Computed values

[LDA] wolframite-type gallium niobate: orientationally averaged effective hole mass (harmonic average) = 2.082 m₀
[LAK] BiPbSnSbO4Cl2 in Cm, no. 8, (2,2) superlattice (remark: doubtful): orientationally averaged effective hole mass (harmonic average) = 1.604 m₀